compound, symmetry, case, theory, result
HfPd4Au3, P4/mmm, -, r²SCAN, average Bader volume of Hf 12.2 Å^3; average Bader volume of Pd 16.1 Å^3; average Bader volume of Au 18.1 Å^3
tetragonal Ti3As, P42/n, -, r²SCAN, single-crystal elastic constant C11 236 GPa; single-crystal elastic constant C12 95.9 GPa; single-crystal elastic constant C13 86.1 GPa; single-crystal elastic constant C33 240 GPa; single-crystal elastic constant C44 73.5 GPa; single-crystal elastic constant C66 74.3 GPa
monoclinic YMnInSe3, P21/m, -, r²SCAN+rVV10, formation energy per atom -1.26 eV atom⁻¹
triclinic Yb2VF8, P-1, -, r²SCAN+U, magnetic moment per atom 0.00 μB per atom
ScTi2, Cmcm, -, r²SCAN, single-crystal elastic constant C11 111 GPa; single-crystal elastic constant C12 70.7 GPa; single-crystal elastic constant C13 58.6 GPa; single-crystal elastic constant C22 143 GPa; single-crystal elastic constant C23 36.1 GPa; single-crystal elastic constant C33 154 GPa
hexagonal Zr6CrSn2, P-62m, -, r²SCAN, density of states at the Fermi energy 0.70 per eV per atom
orthorhombic La2PSe, Pmmn, -, r²SCAN+rVV10, plasma frequency 3.85 eV; rms band velocity at the Fermi level 6.60 ×10⁵ m/s; λ × ρ_0 22.7 ×10⁻¹⁶ Ω m²; smallest intraband plasma frequency 3.11 eV; highest plasma frequency ω_p in any direction 4.41 eV; ρ × λ (best axis) 18.1 ×10⁻¹⁶ Ω m²
monoclinic YRh8P2, C2/m, -, r²SCAN, Im ε_inter at ħω = 0.5 eV 123; Im ε_inter at ħω = 0.75 eV 88; Im ε_inter at ħω = 1 eV 65; Im ε_inter at ħω = 1.25 eV 49; Im ε_inter at ħω = 1.5 eV 39; Im ε_inter at ħω = 2 eV 27
ScPtCu2, I4/mmm, -, r²SCAN, absolute value of eQV_zz/h at the copper nucleus 7.11 MHz; highest pure quadrupole resonance frequency of copper 3.56 MHz
trigonal Sc3N2, P-3m1, -, r²SCAN, reflectance at 450 nm 20 %; reflectance at 550 nm 39 %; reflectance at 633 nm 50 %; reflectance at 650 nm 51 %
tetragonal Sr2AlWO6, I4/mmm, -, r²SCAN+U, single-crystal elastic constant C11 327 GPa; single-crystal elastic constant C12 113 GPa; single-crystal elastic constant C13 117 GPa; single-crystal elastic constant C33 341 GPa; single-crystal elastic constant C44 77.3 GPa; single-crystal elastic constant C66 91.9 GPa
tetragonal LaRhPdSn2, P4/nmm, -, r²SCAN, plasma frequency 4.02 eV; rms band velocity at the Fermi level 5.28 ×10⁵ m/s; λ × ρ_0 16.8 ×10⁻¹⁶ Ω m²; smallest intraband plasma frequency 2.99 eV; highest plasma frequency ω_p in any direction 4.45 eV; ρ × λ (best axis) 13.6 ×10⁻¹⁶ Ω m²
monoclinic Sr4Ca4Mn7TiO24, Cm, -, r²SCAN+U, distance to the convex hull 38 meV atom⁻¹; crystallographic density D_x 5.11 g cm⁻³
Sc6SiS4, Cmcm, -, r²SCAN, real part ε_1 of the complex permittivity for 633 nm light -4.2; imaginary part of the relative permittivity at 633 nm 8.1
AcWN3, R3c, -, r²SCAN, energy separation ΔE to the next valence band 0.12 eV
URhSb, F-43m, -, r²SCAN, density of states at the Fermi energy 0.23 per eV per atom
tetragonal Ti2NbRu3, P4/mmm, -, r²SCAN, single-crystal elastic constant C11 404 GPa; single-crystal elastic constant C12 132 GPa; single-crystal elastic constant C13 171 GPa; single-crystal elastic constant C33 380 GPa; single-crystal elastic constant C44 89.3 GPa; single-crystal elastic constant C66 93.5 GPa
orthorhombic Rb6Si10O23, Amm2, -, r²SCAN, effective electron mass in the c direction 0.47 mₑ; electron m* (∥ b) 0.47 mₑ; electron effective mass along [100] 0.49 mₑ
monoclinic Cr(Se2O5)(HSeO3), P21/c, -, r²SCAN+U, electron occupation of the 2p subshell per oxygen atom 4.8; occupied O 2p band centre relative to the VBM -3.27 eV
orthorhombic ZrGe3, Cmcm, -, r²SCAN, single-crystal elastic constant C11 182 GPa; single-crystal elastic constant C12 54.5 GPa; single-crystal elastic constant C13 80.1 GPa; single-crystal elastic constant C22 208 GPa; single-crystal elastic constant C23 57.8 GPa; single-crystal elastic constant C33 194 GPa
monoclinic Tl2Hg2ZrCl6, C2/m, -, r²SCAN+rVV10, Zr–Cl nearest-neighbor distance 2.47 Å; Tl–Cl nearest-neighbor distance 3.06 Å; Hg–Cl nearest-neighbor distance 3.44 Å
AgZnAsO4, I-4, -, HSE06, calculated band gap 2.80 eV
tetragonal Ba2SrWO6, I4/m, -, r²SCAN shifted to the HSE06 gap, direct absorption onset at α = 1 μm⁻¹ 4.73 eV; calculated excess of the optical onset over the energy gap 0.34 eV; direct absorption onset at α = 10 μm⁻¹ 4.97 eV; direct optical absorption coefficient α at λ = 589 nm 0.00 per μm; ideal solar cell efficiency for a 0.5 μm thick absorber with direct absorption only 0.0 %
trigonal PbInNpCl6, P-31c, Mössbauer hyperfine parameters of 237Np, r²SCAN, chemical isomer shift of neptunium with respect to NpAl2 29 mm/s
NaPa2WO8, Cmmm, -, r²SCAN, W spin moment magnitude (with SOC) 0.32 μB; spin contribution to the total magnetic moment with SOC 0.89 μB per formula unit
Ca8MgN4, I4/m, -, r²SCAN, Ca–N nearest-neighbor distance 2.41 Å; smallest magnesium–magnesium separation d_min 3.60 Å
monoclinic SrPt(PO4)2, C2/m, -, r²SCAN, energy separation ΔE to the next valence band 0.66 eV
CuNiS2, Cmc21, -, r²SCAN, G-modulus 23.2 GPa; Young's modulus (Y) 64.0 GPa; Poisson's ratio σ 0.38; crystallographic density D_x 4.73 g cm⁻³; modulus of hydrostatic compression 87.7 GPa; A_U 5.8
orthorhombic Na2CuMgBr5, Cmc21, -, r²SCAN+rVV10 shifted to the HSE06 gap, long-wavelength index of refraction 1.82; electronic part of the relative permittivity (ε_el) 3.31; real refractive index (589 nm) 1.85; birefringence Δn at long wavelengths 0.004; birefringence Δn at 589 nm 0.006; constringence 32
hexagonal La6AgIn2, P-62m, -, r²SCAN, plasma frequency 2.09 eV; rms band velocity at the Fermi level 2.37 ×10⁵ m/s; λ × ρ_0 30.7 ×10⁻¹⁶ Ω m²; smallest intraband plasma frequency 1.51 eV; highest plasma frequency ω_p in any direction 2.92 eV; ρ × λ (best axis) 17.4 ×10⁻¹⁶ Ω m²
orthorhombic Ba3Ag2Zn2, Immm, -, r²SCAN, single-crystal elastic constant C44 8.6 GPa; single-crystal elastic constant C55 8.2 GPa; single-crystal elastic constant C66 6.9 GPa
trigonal Rh2PtIn3, P-3m1, -, r²SCAN, electronic density of states N(E_F) with SO coupling 0.52 per eV per atom